{"formula": "Fe3OF5", "sg": "Cmmm, no. 65", "xc": "r2SCAN+U", "average Bader volume per Fe atom [Å3]": 9.0, "average Bader volume per O atom [Å3]": 13.9, "average Bader volume per F atom [Å3]": 13.1}
{"formula": "C15H12BrFN2O4", "sg": "P1, no. 1", "xc": "r2SCAN+rVV10", "average Bader volume per C atom [Å3]": 10.1, "average Bader volume per H atom [Å3]": 6.0, "average Bader volume per O atom [Å3]": 16.3, "average Bader volume per N atom [Å3]": 6.4, "average Bader volume per Br atom [Å3]": 35.9, "average Bader volume per F atom [Å3]": 13.5}
{"formula": "C24H24CoN6O4", "sg": "P-1, no. 2", "xc": "r2SCAN+rVV10", "average Bader volume per N atom [Å3]": 13.4, "average Bader volume per H atom [Å3]": 5.9, "average Bader volume per Co atom [Å3]": 9.2, "average Bader volume per C atom [Å3]": 9.1, "average Bader volume per O atom [Å3]": 14.2}
{"formula": "PdKPS4", "sg": "I4/mcm, no. 140", "xc": "r2SCAN+rVV10", "average Bader volume per K atom [Å3]": 20.7, "average Bader volume per Pd atom [Å3]": 23.1, "average Bader volume per P atom [Å3]": 10.5, "average Bader volume per S atom [Å3]": 30.1}